DFT results

Calculations on interstitial C near the interface of nitrided SiO2 on the polar faces of 4H-SiC (0.6 Å into the amorphous SiO2 from interface 2, the C face, (000-1), of 4H-SiC against nitrided SiO2, bonded to 2 C at charge +2, bonded to 1 C + 3 Si at charge -2) with HSE06 hybrid DFT (remark: one site in one model; one charge is only metastable; includes a wider rearrangement of the stack; the defect moves or rebonds away from this site; not converged with the cell's size; its depth differs with its charge; this method missed its lab check) yield an ε(+2/+1) − E_VBM, 4H-SiC of -1.42 eV, an energy of the 4H-SiC CBM above the +2/+1 transition level of 4.56 eV, a (+2/+1) charge transition level above the VBM of amorphous SiO2 of 0.86 eV and an Ec − E(+2/+1), amorphous SiO2 of 6.61 eV.